Calculated properties

r²SCAN+U+rVV10 predicts that K3CoCl5 (I4/mcm) has a hole effective mass m_h* in the (001) plane of 7.1 m₀ and a m_h* (∥ c) of 11 m₀.

r²SCAN shifted to the HSE06 gap predicts that CaZrSi2O7 (C2) has an index of refraction at 589 nm for light polarized 4° from the c-axis of 1.73, an index of refraction for b-polarized light (589 nm) of 1.77 and a refractive index at 589 nm for light polarized almost perpendicular to the bc plane of 1.77. Measurements on it find a refractive index of 1.736 (gittinsite, at 589 nm).

r²SCAN shifted to the HSE06 gap gives KAuS5 (Ibam) a refractive index along the a axis at 589 nm of 2.20, an index of refraction for b-polarized light (589 nm) of 2.45 and a c-axis refractive index at 589 nm of 2.69.

DFT-r2SCAN predicts that SrLaCuSi3 (Fmmm) has a C11 of 181 GPa, a C12 of 37.7 GPa, a C13 of 40.9 GPa, a C22 of 128 GPa, a C23 of 36.5 GPa and a C33 of 187 GPa.